Relaxed structures from a DFT study of Bi at the Σ17 (530)[001] symmetric tilt grain boundary in bcc Mo

They can include metastable forms and reference structures, such as a clean host or a free molecule. Learned potentials proposed many of the starting structures, and made any amorphous part.

A periodic cell (BiMo143), relaxed in r2SCAN with the first 24 atoms held:
144
Lattice="9.4523 0 0 4.7262 9.186 0 0 0 26.3686" pbc="T T T"
Mo 3.284 4.9 0.523
Mo 6.435 4.9 0.523
Mo 9.585 4.9 0.523
Mo 4.811 7.105 0.649
Mo 7.962 7.105 0.649
Mo 11.112 7.105 0.649
Mo 2.116 0.154 1.606
Mo 5.267 0.154 1.606
Mo 8.418 0.154 1.606
Mo 3.649 2.293 1.946
Mo 6.8 2.293 1.946
Mo 9.951 2.293 1.946
Mo 6.012 6.886 24.422
Mo 9.163 6.886 24.422
Mo 12.314 6.886 24.422
Mo 4.479 4.747 24.763
Mo 7.63 4.747 24.763
Mo 10.781 4.747 24.763
Mo 2.448 2.512 25.72
Mo 5.598 2.512 25.72
Mo 8.749 2.512 25.72
Mo 0.921 0.307 25.845
Mo 4.072 0.307 25.845
Mo 7.223 0.307 25.845
Mo 5.044 4.447 2.575
Mo 8.195 4.447 2.573
Mo 11.345 4.446 2.574
Mo 3.478 6.64 3.029
Mo 6.628 6.642 3.031
Mo 9.78 6.642 3.033
Mo 5.143 8.76 3.637
Mo 8.294 8.762 3.638
Mo 11.445 8.762 3.638
Mo 1.986 1.779 4.166
Mo 5.137 1.778 4.164
Mo 8.287 1.782 4.164
Mo 3.534 3.924 4.689
Mo 6.685 3.924 4.687
Mo 9.837 3.925 4.689
Mo 5.105 6.087 5.224
Mo 8.257 6.084 5.217
Mo 11.408 6.086 5.22
Mo 6.694 8.24 5.775
Mo 9.843 8.242 5.777
Mo 12.995 8.241 5.767
Mo 3.542 1.224 6.301
Mo 6.693 1.221 6.301
Mo 9.844 1.219 6.299
Mo 1.955 3.386 6.854
Mo 5.106 3.381 6.851
Mo 8.256 3.382 6.853
Mo 3.529 5.541 7.379
Mo 6.677 5.541 7.37
Mo 9.833 5.544 7.371
Mo 5.119 7.701 7.934
Mo 8.268 7.696 7.914
Mo 11.42 7.697 7.924
Mo 1.961 0.691 8.46
Mo 5.117 0.692 8.46
Mo 8.266 0.677 8.457
Mo 3.51 2.826 9.006
Mo 6.66 2.821 8.996
Mo 9.813 2.828 8.983
Mo 5.075 5.014 9.521
Mo 8.214 5.012 9.496
Mo 11.388 5.023 9.531
Mo 13.036 7.14 10.113
Mo 6.715 7.159 10.079
Mo 9.91 7.159 10.079
Mo 3.603 0.151 10.542
Mo 6.759 0.148 10.562
Mo 0.443 0.175 10.565
Mo 1.86 2.315 11.225
Mo 5.008 2.326 11.25
Mo 8.162 2.284 11.214
Mo 9.694 4.396 11.549
Mo 6.497 4.423 11.587
Mo 3.394 4.459 11.597
Mo 5.293 6.719 12.386
Mo 11.697 6.703 12.518
Bi 8.498 6.684 12.609
Mo 13.248 8.867 12.638
Mo 6.9 9.011 12.636
Mo 10.146 9.011 12.663
Mo 7.796 4.188 13.743
Mo 4.631 4.311 13.728
Mo 10.931 4.271 13.713
Mo 3.044 2.126 13.875
Mo 6.2 2.122 13.902
Mo 9.366 2.063 13.872
Mo 5.764 8.998 14.796
Mo 12.078 9.048 14.796
Mo 8.922 9.051 14.823
Mo 4.242 6.878 15.128
Mo 10.582 6.891 15.182
Mo 7.4 6.865 15.269
Mo 2.841 4.728 15.79
Mo 5.995 4.726 15.816
Mo 9.162 4.722 15.812
Mo 4.405 2.546 16.247
Mo 7.558 2.538 16.272
Mo 10.709 2.532 16.251
Mo 5.888 0.427 16.844
Mo 9.04 0.415 16.84
Mo 2.733 0.43 16.852
Mo 5.889 7.409 17.385
Mo 9.038 7.404 17.386
Mo 12.192 7.409 17.362
Mo 4.348 5.258 17.904
Mo 7.501 5.252 17.927
Mo 10.655 5.257 17.912
Mo 2.778 3.097 18.445
Mo 9.08 3.093 18.444
Mo 5.928 3.094 18.452
Mo 1.187 0.941 18.992
Mo 4.338 0.945 18.99
Mo 7.49 0.937 18.993
Mo 4.334 7.966 19.518
Mo 7.489 7.967 19.516
Mo 10.639 7.967 19.512
Mo 5.919 5.806 20.072
Mo 9.072 5.804 20.074
Mo 12.221 5.807 20.069
Mo 4.341 3.639 20.595
Mo 7.492 3.636 20.598
Mo 10.643 3.638 20.597
Mo 2.756 1.485 21.149
Mo 5.907 1.484 21.149
Mo 9.057 1.486 21.148
Mo 5.906 8.511 21.683
Mo 9.058 8.511 21.681
Mo 12.209 8.509 21.679
Mo 4.362 6.365 22.205
Mo 7.513 6.365 22.203
Mo 10.664 6.365 22.203
Mo 2.792 4.164 22.732
Mo 5.942 4.162 22.734
Mo 9.093 4.162 22.734
Mo 1.125 2.043 23.339
Mo 4.275 2.044 23.34
Mo 7.425 2.042 23.338
Mo 7.417 9.033 23.794
Mo 10.568 9.032 23.795
Mo 13.719 9.033 23.793

A periodic cell (BiMo143), relaxed in r2SCAN with the first 24 atoms held:
144
Lattice="9.4523 0 0 4.7262 9.186 0 0 0 26.3686" pbc="T T T"
Mo 3.284 4.9 0.523
Mo 6.435 4.9 0.523
Mo 9.585 4.9 0.523
Mo 4.811 7.105 0.649
Mo 7.962 7.105 0.649
Mo 11.112 7.105 0.649
Mo 2.116 0.154 1.606
Mo 5.267 0.154 1.606
Mo 8.418 0.154 1.606
Mo 3.649 2.293 1.946
Mo 6.8 2.293 1.946
Mo 9.951 2.293 1.946
Mo 6.012 6.886 24.422
Mo 9.163 6.886 24.422
Mo 12.314 6.886 24.422
Mo 4.479 4.747 24.763
Mo 7.63 4.747 24.763
Mo 10.781 4.747 24.763
Mo 2.448 2.512 25.72
Mo 5.598 2.512 25.72
Mo 8.749 2.512 25.72
Mo 0.921 0.307 25.845
Mo 4.072 0.307 25.845
Mo 7.223 0.307 25.845
Mo 5.053 4.425 2.575
Mo 8.203 4.425 2.577
Mo 11.354 4.426 2.576
Mo 3.493 6.621 3.032
Mo 6.645 6.623 3.029
Mo 9.795 6.618 3.03
Mo 5.15 8.733 3.634
Mo 8.302 8.731 3.632
Mo 11.453 8.731 3.634
Mo 1.996 1.744 4.169
Mo 5.149 1.748 4.174
Mo 8.298 1.747 4.176
Mo 3.546 3.885 4.693
Mo 6.7 3.886 4.686
Mo 9.85 3.886 4.696
Mo 5.119 6.035 5.218
Mo 8.269 6.038 5.223
Mo 11.42 6.042 5.222
Mo 6.707 8.191 5.776
Mo 9.859 8.187 5.771
Mo 13.01 8.19 5.776
Mo 3.56 1.164 6.294
Mo 6.71 1.166 6.306
Mo 9.859 1.167 6.3
Mo 1.974 3.324 6.855
Mo 5.123 3.322 6.869
Mo 8.277 3.322 6.867
Mo 3.552 5.487 7.382
Mo 6.703 5.472 7.377
Mo 9.851 5.486 7.385
Mo 5.141 7.615 7.9
Mo 8.294 7.617 7.911
Mo 11.447 7.62 7.929
Mo 2.01 0.612 8.438
Mo 5.156 0.605 8.452
Mo 8.292 0.61 8.466
Mo 6.683 2.737 9.024
Mo 3.55 2.752 8.99
Mo 9.814 2.751 9.008
Mo 8.234 4.946 9.53
Mo 11.385 4.942 9.502
Mo 5.094 4.957 9.523
Mo 6.767 7.036 10.102
Mo 9.927 7.08 10.134
Mo 13.07 7.057 10.134
Mo 5.21 9.132 10.498
Mo 8.433 9.174 10.526
Mo 6.807 0.04 10.561
Mo 5.016 2.231 11.258
Mo 8.099 2.211 11.318
Bi 1.823 2.143 11.519
Mo 6.522 4.377 11.57
Mo 3.404 4.456 11.558
Mo 9.629 4.46 11.59
Mo 8.627 6.658 12.61
Mo 11.798 6.697 12.635
Mo 13.39 8.869 12.649
Mo 5.502 6.632 12.686
Mo 7.075 8.754 12.663
Mo 10.218 8.868 12.657
Mo 4.507 4.296 13.718
Mo 7.646 4.327 13.737
Mo 10.804 4.347 13.758
Mo 6.043 2.153 13.985
Mo 9.134 2.166 14.11
Mo 2.875 2.125 14.198
Mo 5.764 9.146 14.754
Mo 8.923 9.119 14.767
Mo 12.08 9.132 14.751
Mo 4.23 6.966 15.15
Mo 10.538 6.967 15.148
Mo 7.382 6.961 15.166
Mo 2.792 4.845 15.794
Mo 5.933 4.83 15.775
Mo 9.09 4.843 15.79
Mo 4.363 2.629 16.291
Mo 7.507 2.628 16.274
Mo 10.662 2.631 16.305
Mo 5.878 0.482 16.835
Mo 9.028 0.478 16.842
Mo 2.725 0.47 16.861
Mo 5.875 7.492 17.363
Mo 9.024 7.491 17.375
Mo 12.175 7.494 17.371
Mo 4.324 5.336 17.904
Mo 7.472 5.332 17.906
Mo 10.623 5.338 17.908
Mo 2.75 3.165 18.447
Mo 5.904 3.163 18.448
Mo 9.052 3.164 18.445
Mo 1.164 1 19
Mo 4.318 1.002 18.996
Mo 7.468 1.001 18.996
Mo 4.319 8.022 19.518
Mo 7.47 8.019 19.521
Mo 10.621 8.023 19.514
Mo 5.903 5.862 20.065
Mo 9.053 5.86 20.068
Mo 12.205 5.86 20.068
Mo 4.329 3.687 20.596
Mo 7.478 3.686 20.593
Mo 10.629 3.688 20.599
Mo 2.744 1.526 21.15
Mo 5.894 1.524 21.153
Mo 9.044 1.526 21.151
Mo 5.894 8.547 21.684
Mo 9.046 8.547 21.683
Mo 12.196 8.547 21.681
Mo 4.353 6.395 22.204
Mo 7.504 6.394 22.203
Mo 10.655 6.397 22.204
Mo 2.783 4.192 22.728
Mo 5.933 4.192 22.727
Mo 9.084 4.191 22.729
Mo 1.113 2.065 23.339
Mo 4.263 2.065 23.338
Mo 7.414 2.065 23.336
Mo 7.41 9.051 23.794
Mo 10.56 9.051 23.796
Mo 13.711 9.051 23.794

A periodic cell (BiMo143), relaxed in r2SCAN with the first 24 atoms held:
144
Lattice="9.4523 0 0 4.7262 9.186 0 0 0 26.3686" pbc="T T T"
Mo 3.284 4.9 0.523
Mo 6.435 4.9 0.523
Mo 9.585 4.9 0.523
Mo 4.811 7.105 0.649
Mo 7.962 7.105 0.649
Mo 11.112 7.105 0.649
Mo 2.116 0.154 1.606
Mo 5.267 0.154 1.606
Mo 8.418 0.154 1.606
Mo 3.649 2.293 1.946
Mo 6.8 2.293 1.946
Mo 9.951 2.293 1.946
Mo 6.012 6.886 24.422
Mo 9.163 6.886 24.422
Mo 12.314 6.886 24.422
Mo 4.479 4.747 24.763
Mo 7.63 4.747 24.763
Mo 10.781 4.747 24.763
Mo 2.448 2.512 25.72
Mo 5.598 2.512 25.72
Mo 8.749 2.512 25.72
Mo 0.921 0.307 25.845
Mo 4.072 0.307 25.845
Mo 7.223 0.307 25.845
Mo 5.049 4.433 2.575
Mo 8.201 4.432 2.573
Mo 11.351 4.431 2.576
Mo 3.488 6.63 3.039
Mo 6.638 6.632 3.039
Mo 9.789 6.627 3.029
Mo 5.148 8.741 3.629
Mo 8.3 8.743 3.64
Mo 11.449 8.742 3.639
Mo 1.991 1.748 4.169
Mo 8.293 1.75 4.168
Mo 5.143 1.756 4.171
Mo 3.543 3.897 4.687
Mo 6.692 3.894 4.685
Mo 9.843 3.899 4.694
Mo 5.111 6.06 5.229
Mo 8.259 6.059 5.213
Mo 11.415 6.058 5.216
Mo 6.703 8.206 5.789
Mo 9.851 8.206 5.772
Mo 12.999 8.208 5.788
Mo 3.552 1.189 6.304
Mo 6.707 1.186 6.306
Mo 9.853 1.173 6.305
Mo 1.968 3.328 6.834
Mo 8.265 3.328 6.834
Mo 5.116 3.335 6.861
Mo 3.551 5.498 7.372
Mo 6.683 5.497 7.364
Mo 9.84 5.504 7.359
Mo 8.272 7.663 7.919
Mo 11.459 7.659 7.923
Mo 5.135 7.651 7.95
Mo 1.974 0.644 8.477
Mo 5.135 0.633 8.468
Mo 8.287 0.644 8.479
Mo 9.825 2.747 8.985
Mo 3.526 2.777 8.999
Mo 6.668 2.785 9
Mo 11.42 4.879 9.445
Mo 8.191 4.893 9.457
Mo 5.085 4.977 9.526
Mo 6.739 7.09 10.137
Mo 13.091 7.092 10.153
Bi 9.927 7.025 10.39
Mo 0.489 0.092 10.599
Mo 3.608 0.158 10.586
Mo 6.825 0.169 10.59
Mo 4.996 2.295 11.25
Mo 1.837 2.259 11.273
Mo 8.159 2.254 11.282
Mo 3.37 4.415 11.56
Mo 6.526 4.406 11.577
Mo 9.664 4.356 11.553
Mo 5.553 6.67 12.588
Mo 7.031 8.834 12.664
Mo 13.321 8.84 12.676
Mo 10.176 8.906 12.706
Mo 8.753 6.56 13.044
Mo 11.969 6.587 12.967
Mo 4.55 4.307 13.708
Mo 7.699 4.28 13.736
Mo 10.846 4.298 13.713
Mo 3.008 2.119 13.898
Mo 6.122 2.11 13.942
Mo 9.31 2.115 13.907
Mo 5.798 9.092 14.782
Mo 8.947 9.132 14.819
Mo 12.091 9.13 14.807
Mo 4.247 6.949 15.166
Mo 7.386 6.951 15.194
Mo 10.55 6.958 15.213
Mo 2.807 4.796 15.764
Mo 5.954 4.792 15.781
Mo 9.11 4.792 15.785
Mo 4.374 2.615 16.264
Mo 7.531 2.605 16.272
Mo 10.678 2.606 16.25
Mo 9.039 0.473 16.842
Mo 2.732 0.475 16.85
Mo 5.889 0.474 16.859
Mo 5.885 7.463 17.387
Mo 9.039 7.465 17.389
Mo 12.194 7.466 17.382
Mo 4.335 5.313 17.905
Mo 7.484 5.311 17.908
Mo 10.641 5.311 17.907
Mo 2.76 3.15 18.437
Mo 5.911 3.148 18.44
Mo 9.063 3.147 18.441
Mo 1.175 0.993 18.993
Mo 4.324 0.992 18.998
Mo 7.479 0.99 18.998
Mo 4.328 8.009 19.515
Mo 7.475 8.009 19.521
Mo 10.629 8.01 19.526
Mo 5.908 5.84 20.074
Mo 9.061 5.843 20.071
Mo 12.211 5.842 20.07
Mo 4.333 3.675 20.595
Mo 7.484 3.675 20.596
Mo 10.635 3.675 20.595
Mo 2.749 1.517 21.148
Mo 9.051 1.516 21.147
Mo 5.9 1.519 21.15
Mo 5.901 8.54 21.682
Mo 9.052 8.54 21.683
Mo 12.202 8.539 21.684
Mo 4.359 6.39 22.203
Mo 7.511 6.39 22.206
Mo 10.661 6.388 22.206
Mo 2.788 4.184 22.729
Mo 5.938 4.183 22.731
Mo 9.089 4.183 22.728
Mo 1.12 2.061 23.339
Mo 4.271 2.061 23.339
Mo 7.422 2.06 23.339
Mo 7.412 9.047 23.794
Mo 10.562 9.047 23.795
Mo 13.713 9.048 23.794

A periodic cell (BiMo143), relaxed in r2SCAN with the first 24 atoms held:
144
Lattice="9.4523 0 0 4.7262 9.186 0 0 0 26.3686" pbc="T T T"
Mo 3.284 4.9 0.523
Mo 6.435 4.9 0.523
Mo 9.585 4.9 0.523
Mo 4.811 7.105 0.649
Mo 7.962 7.105 0.649
Mo 11.112 7.105 0.649
Mo 2.116 0.154 1.606
Mo 5.267 0.154 1.606
Mo 8.418 0.154 1.606
Mo 3.649 2.293 1.946
Mo 6.8 2.293 1.946
Mo 9.951 2.293 1.946
Mo 6.012 6.886 24.422
Mo 9.163 6.886 24.422
Mo 12.314 6.886 24.422
Mo 4.479 4.747 24.763
Mo 7.63 4.747 24.763
Mo 10.781 4.747 24.763
Mo 2.448 2.512 25.72
Mo 5.598 2.512 25.72
Mo 8.749 2.512 25.72
Mo 0.921 0.307 25.845
Mo 4.072 0.307 25.845
Mo 7.223 0.307 25.845
Mo 5.05 4.437 2.574
Mo 8.201 4.434 2.574
Mo 11.352 4.435 2.572
Mo 3.486 6.629 3.03
Mo 6.639 6.63 3.032
Mo 9.787 6.631 3.028
Mo 5.152 8.742 3.628
Mo 8.302 8.747 3.633
Mo 11.452 8.745 3.633
Mo 1.997 1.763 4.168
Mo 5.147 1.763 4.164
Mo 8.3 1.763 4.166
Mo 3.546 3.904 4.69
Mo 6.696 3.905 4.688
Mo 9.847 3.908 4.688
Mo 5.119 6.063 5.221
Mo 8.268 6.064 5.218
Mo 11.42 6.06 5.215
Mo 6.705 8.216 5.773
Mo 9.857 8.212 5.77
Mo 13.007 8.21 5.77
Mo 3.557 1.192 6.299
Mo 6.708 1.196 6.293
Mo 9.86 1.195 6.286
Mo 1.971 3.354 6.86
Mo 5.122 3.356 6.856
Mo 8.273 3.359 6.852
Mo 3.55 5.511 7.38
Mo 6.7 5.51 7.378
Mo 9.852 5.513 7.382
Mo 8.29 7.65 7.913
Mo 5.141 7.655 7.925
Mo 11.444 7.652 7.9
Mo 5.14 0.645 8.438
Mo 8.317 0.648 8.421
Mo 1.985 0.642 8.463
Mo 3.532 2.788 8.996
Mo 6.676 2.787 9
Mo 9.831 2.781 9.001
Mo 5.099 4.977 9.533
Mo 8.245 4.978 9.524
Mo 11.397 4.983 9.524
Mo 6.75 7.088 10.123
Mo 9.91 7.089 10.109
Mo 13.074 7.095 10.118
Mo 6.863 0.097 10.43
Mo 3.598 0.097 10.49
Mo 0.488 0.091 10.568
Mo 8.168 2.249 11.235
Mo 4.992 2.272 11.24
Mo 1.835 2.252 11.259
Mo 3.387 4.381 11.558
Mo 6.532 4.393 11.576
Mo 9.673 4.393 11.573
Mo 8.498 6.564 12.475
Mo 5.462 6.649 12.57
Bi 10.231 8.829 12.637
Mo 6.977 8.897 12.636
Mo 13.358 8.851 12.669
Mo 11.91 6.481 12.851
Mo 4.537 4.296 13.728
Mo 7.709 4.283 13.732
Mo 10.847 4.252 13.725
Mo 9.274 2.101 13.932
Mo 2.924 2.111 13.993
Mo 6.106 2.168 14.011
Mo 5.771 9.075 14.779
Mo 12.116 9.096 14.85
Mo 8.862 9.066 14.868
Mo 4.259 6.919 15.171
Mo 7.382 6.929 15.151
Mo 10.551 6.912 15.193
Mo 2.799 4.79 15.781
Mo 5.947 4.789 15.784
Mo 9.1 4.78 15.796
Mo 4.367 2.595 16.273
Mo 7.514 2.596 16.273
Mo 10.665 2.58 16.274
Mo 9.029 0.454 16.847
Mo 2.707 0.455 16.873
Mo 5.869 0.452 16.862
Mo 5.878 7.447 17.381
Mo 9.025 7.445 17.397
Mo 12.181 7.445 17.391
Mo 4.327 5.3 17.91
Mo 7.477 5.301 17.906
Mo 10.631 5.301 17.907
Mo 2.755 3.14 18.444
Mo 5.905 3.135 18.444
Mo 9.055 3.133 18.444
Mo 1.169 0.978 19.009
Mo 4.321 0.979 18.999
Mo 7.471 0.978 18.996
Mo 4.322 8 19.521
Mo 7.472 7.994 19.522
Mo 10.62 7.997 19.525
Mo 5.905 5.833 20.072
Mo 9.057 5.832 20.075
Mo 12.208 5.837 20.074
Mo 4.33 3.666 20.599
Mo 7.48 3.667 20.598
Mo 10.632 3.669 20.598
Mo 2.743 1.508 21.151
Mo 5.896 1.509 21.154
Mo 9.045 1.508 21.153
Mo 5.896 8.529 21.688
Mo 9.048 8.531 21.684
Mo 12.198 8.533 21.685
Mo 4.354 6.381 22.204
Mo 7.506 6.382 22.207
Mo 10.658 6.381 22.207
Mo 2.786 4.177 22.731
Mo 5.936 4.178 22.732
Mo 9.086 4.178 22.732
Mo 1.116 2.055 23.34
Mo 4.268 2.055 23.341
Mo 7.419 2.055 23.343
Mo 7.411 9.044 23.795
Mo 10.561 9.043 23.797
Mo 13.713 9.043 23.795

A periodic cell (BiMo143), relaxed in r2SCAN with the first 24 atoms held:
144
Lattice="9.4523 0 0 4.7262 9.186 0 0 0 26.3686" pbc="T T T"
Mo 3.284 4.9 0.523
Mo 6.435 4.9 0.523
Mo 9.585 4.9 0.523
Mo 4.811 7.105 0.649
Mo 7.962 7.105 0.649
Mo 11.112 7.105 0.649
Mo 2.116 0.154 1.606
Mo 5.267 0.154 1.606
Mo 8.418 0.154 1.606
Mo 3.649 2.293 1.946
Mo 6.8 2.293 1.946
Mo 9.951 2.293 1.946
Mo 6.012 6.886 24.422
Mo 9.163 6.886 24.422
Mo 12.314 6.886 24.422
Mo 4.479 4.747 24.763
Mo 7.63 4.747 24.763
Mo 10.781 4.747 24.763
Mo 2.448 2.512 25.72
Mo 5.598 2.512 25.72
Mo 8.749 2.512 25.72
Mo 0.921 0.307 25.845
Mo 4.072 0.307 25.845
Mo 7.223 0.307 25.845
Mo 5.047 4.428 2.567
Mo 8.199 4.433 2.574
Mo 11.349 4.433 2.574
Mo 3.482 6.627 3.031
Mo 6.63 6.627 3.03
Mo 9.783 6.629 3.032
Mo 5.145 8.748 3.635
Mo 8.295 8.742 3.634
Mo 11.447 8.742 3.634
Mo 1.986 1.756 4.17
Mo 5.137 1.755 4.169
Mo 8.29 1.754 4.167
Mo 3.536 3.897 4.692
Mo 6.687 3.897 4.69
Mo 9.838 3.893 4.685
Mo 5.107 6.058 5.206
Mo 8.258 6.057 5.217
Mo 11.409 6.055 5.22
Mo 6.695 8.207 5.775
Mo 9.844 8.208 5.779
Mo 12.995 8.207 5.777
Mo 3.545 1.183 6.3
Mo 6.694 1.183 6.301
Mo 9.847 1.19 6.313
Mo 1.957 3.333 6.85
Mo 8.256 3.331 6.841
Mo 5.107 3.337 6.856
Mo 3.538 5.499 7.378
Mo 6.667 5.503 7.357
Mo 9.837 5.497 7.355
Mo 5.128 7.648 7.924
Mo 8.28 7.657 7.925
Mo 11.43 7.657 7.918
Mo 1.977 0.625 8.467
Mo 5.12 0.632 8.474
Mo 8.275 0.63 8.463
Mo 3.522 2.759 9.007
Mo 6.652 2.755 9
Mo 9.815 2.771 9.022
Mo 8.164 4.966 9.411
Mo 5.081 4.964 9.523
Mo 11.43 4.975 9.451
Mo 6.756 7.084 10.135
Mo 9.916 7.105 10.112
Mo 13.071 7.089 10.133
Mo 0.489 0.062 10.564
Mo 3.636 0.069 10.577
Mo 6.778 0.06 10.55
Mo 1.877 2.191 11.249
Mo 8.068 2.131 11.284
Mo 4.98 2.251 11.292
Mo 3.398 4.406 11.58
Mo 6.477 4.385 11.587
Bi 9.64 4.479 11.582
Mo 5.474 6.667 12.559
Mo 11.839 6.711 12.601
Mo 13.352 8.837 12.661
Mo 7.009 8.85 12.665
Mo 10.186 8.887 12.672
Mo 8.633 6.79 12.78
Mo 4.55 4.328 13.737
Mo 10.928 4.223 13.838
Mo 7.658 4.292 13.77
Mo 2.967 2.121 13.952
Mo 6.084 2.144 13.983
Mo 9.222 2.104 14.05
Mo 5.784 9.103 14.795
Mo 8.943 9.121 14.801
Mo 12.086 9.112 14.775
Mo 10.559 6.947 15.143
Mo 4.255 6.944 15.169
Mo 7.404 6.962 15.163
Mo 2.835 4.797 15.81
Mo 5.966 4.803 15.79
Mo 9.121 4.806 15.785
Mo 4.384 2.602 16.281
Mo 7.531 2.599 16.294
Mo 10.681 2.593 16.301
Mo 5.895 0.465 16.846
Mo 2.74 0.467 16.853
Mo 9.037 0.468 16.854
Mo 5.889 7.467 17.382
Mo 9.043 7.466 17.378
Mo 12.192 7.465 17.371
Mo 4.345 5.319 17.924
Mo 7.495 5.314 17.905
Mo 10.641 5.317 17.905
Mo 2.768 3.146 18.45
Mo 5.921 3.145 18.446
Mo 9.068 3.147 18.446
Mo 1.18 0.983 19.002
Mo 4.332 0.985 19
Mo 7.481 0.985 19.001
Mo 4.332 8.01 19.52
Mo 7.482 8.007 19.518
Mo 10.635 8.006 19.518
Mo 5.915 5.843 20.07
Mo 9.065 5.845 20.073
Mo 12.217 5.846 20.071
Mo 4.339 3.672 20.601
Mo 7.488 3.676 20.599
Mo 10.641 3.675 20.598
Mo 9.056 1.516 21.15
Mo 2.755 1.514 21.153
Mo 5.904 1.515 21.152
Mo 5.905 8.536 21.683
Mo 9.055 8.538 21.683
Mo 12.205 8.537 21.685
Mo 4.362 6.388 22.204
Mo 7.514 6.388 22.207
Mo 10.663 6.388 22.207
Mo 2.789 4.184 22.729
Mo 5.941 4.184 22.729
Mo 9.09 4.183 22.731
Mo 1.119 2.059 23.341
Mo 4.27 2.059 23.342
Mo 7.421 2.059 23.341
Mo 7.414 9.046 23.796
Mo 10.565 9.047 23.794
Mo 13.716 9.047 23.794

A periodic cell (BiMo143), relaxed in r2SCAN with the first 24 atoms held:
144
Lattice="9.4523 0 0 4.7262 9.186 0 0 0 26.3686" pbc="T T T"
Mo 3.284 4.9 0.523
Mo 6.435 4.9 0.523
Mo 9.585 4.9 0.523
Mo 4.811 7.105 0.649
Mo 7.962 7.105 0.649
Mo 11.112 7.105 0.649
Mo 2.116 0.154 1.606
Mo 5.267 0.154 1.606
Mo 8.418 0.154 1.606
Mo 3.649 2.293 1.946
Mo 6.8 2.293 1.946
Mo 9.951 2.293 1.946
Mo 6.012 6.886 24.422
Mo 9.163 6.886 24.422
Mo 12.314 6.886 24.422
Mo 4.479 4.747 24.763
Mo 7.63 4.747 24.763
Mo 10.781 4.747 24.763
Mo 2.448 2.512 25.72
Mo 5.598 2.512 25.72
Mo 8.749 2.512 25.72
Mo 0.921 0.307 25.845
Mo 4.072 0.307 25.845
Mo 7.223 0.307 25.845
Mo 5.05 4.445 2.576
Mo 8.2 4.439 2.576
Mo 11.351 4.439 2.577
Mo 3.486 6.632 3.034
Mo 6.636 6.631 3.036
Mo 9.788 6.633 3.034
Mo 5.149 8.745 3.636
Mo 8.299 8.748 3.638
Mo 11.452 8.75 3.641
Mo 1.995 1.766 4.168
Mo 5.146 1.768 4.16
Mo 8.298 1.765 4.17
Mo 3.543 3.909 4.695
Mo 6.696 3.906 4.694
Mo 9.846 3.91 4.695
Mo 5.117 6.072 5.24
Mo 8.268 6.067 5.225
Mo 11.419 6.067 5.226
Mo 6.704 8.213 5.771
Mo 9.853 8.216 5.783
Mo 13.004 8.213 5.772
Mo 3.566 1.199 6.292
Mo 6.698 1.2 6.301
Mo 9.856 1.198 6.287
Mo 1.973 3.37 6.857
Mo 5.121 3.356 6.865
Mo 8.271 3.366 6.86
Mo 3.544 5.514 7.386
Mo 6.7 5.51 7.382
Mo 9.849 5.509 7.397
Mo 5.135 7.665 7.947
Mo 8.298 7.66 7.927
Mo 11.429 7.662 7.931
Mo 2.051 0.672 8.382
Mo 8.229 0.666 8.401
Mo 5.129 0.649 8.478
Mo 3.537 2.799 9.009
Mo 6.668 2.793 9.014
Mo 9.825 2.78 9.019
Mo 5.098 4.97 9.541
Mo 8.251 4.984 9.53
Mo 11.395 4.985 9.532
Mo 6.804 7.019 10.128
Mo 13.009 7.041 10.15
Mo 9.914 7.103 10.151
Bi 0.497 0.134 10.57
Mo 3.655 0.094 10.596
Mo 6.758 0.097 10.591
Mo 5.002 2.265 11.275
Mo 8.1 2.321 11.275
Mo 1.923 2.373 11.33
Mo 3.4 4.426 11.592
Mo 6.545 4.394 11.597
Mo 9.689 4.423 11.593
Mo 5.448 6.616 12.606
Mo 8.599 6.661 12.58
Mo 11.753 6.667 12.65
Mo 7.078 8.802 12.723
Mo 13.228 8.791 12.735
Mo 10.151 8.865 12.667
Mo 4.581 4.307 13.734
Mo 7.726 4.299 13.741
Mo 10.868 4.287 13.736
Mo 3.006 2.125 13.904
Mo 6.137 2.109 13.923
Mo 9.267 2.119 13.96
Mo 5.749 9.075 14.779
Mo 8.921 9.069 14.787
Mo 12.041 9.073 14.808
Mo 4.233 6.919 15.172
Mo 7.387 6.912 15.167
Mo 10.526 6.915 15.158
Mo 2.813 4.777 15.788
Mo 5.968 4.779 15.792
Mo 9.115 4.777 15.795
Mo 4.377 2.579 16.257
Mo 7.529 2.574 16.265
Mo 10.682 2.577 16.258
Mo 2.723 0.447 16.838
Mo 9.031 0.447 16.839
Mo 5.871 0.454 16.856
Mo 5.878 7.444 17.37
Mo 9.027 7.443 17.378
Mo 12.181 7.442 17.378
Mo 4.333 5.291 17.905
Mo 7.482 5.29 17.907
Mo 10.634 5.29 17.905
Mo 2.76 3.124 18.437
Mo 5.909 3.128 18.438
Mo 9.061 3.124 18.44
Mo 1.174 0.969 18.991
Mo 4.323 0.969 18.99
Mo 7.474 0.969 18.991
Mo 4.323 7.991 19.514
Mo 7.474 7.99 19.513
Mo 10.624 7.988 19.517
Mo 5.908 5.83 20.067
Mo 9.059 5.828 20.069
Mo 12.21 5.829 20.067
Mo 4.33 3.659 20.591
Mo 7.481 3.659 20.593
Mo 10.633 3.66 20.593
Mo 2.745 1.503 21.148
Mo 5.897 1.503 21.146
Mo 9.048 1.503 21.147
Mo 5.9 8.527 21.681
Mo 9.05 8.528 21.679
Mo 12.201 8.528 21.679
Mo 4.357 6.378 22.202
Mo 7.508 6.379 22.202
Mo 10.658 6.378 22.203
Mo 2.785 4.177 22.729
Mo 5.937 4.176 22.728
Mo 9.088 4.176 22.73
Mo 1.119 2.053 23.337
Mo 4.268 2.053 23.337
Mo 7.42 2.053 23.337
Mo 7.412 9.041 23.793
Mo 10.563 9.042 23.793
Mo 13.714 9.041 23.793
